Simulation summary

cesium potassium cadmium sulfide (CsKCdS₂) (space group P3m1, no. 156) | PET-MAD-S 1.6 (machine-learned potential) | energy of formation -1.01 eV per atom
titanium copper boride (TiCuB) (space group Cmcm, no. 63) | RPA@r2SCAN | energy of formation -0.59 eV per atom
Al₄N₂PSb (space group Pm, no. 6) | LDA | energy of formation -0.78 eV per atom
BiSbO₄ (bismuth antimonate) (space group Cm, no. 8) | r2SCAN | energy of formation -1.37 eV per atom
ordered GaP₀.₅As₀.₅ (space group C2/m, no. 12) | PBEsol | energy of formation -0.23 eV per atom
Hg₇S₅SeTe (space group R3m, no. 160) | mBEEF (remark: doubtful: it includes the strain energy of another functional's geometry) | energy of formation 0.08 eV per atom
ordered Ta₂.₅Nb₀.₅S₂ (space group Cmmm, no. 65) | rVV10 | energy of formation -0.67 eV per atom
Lu4SnC2As (space group P-6m2) | BEEF-vdW | energy of formation -0.69 eV per atom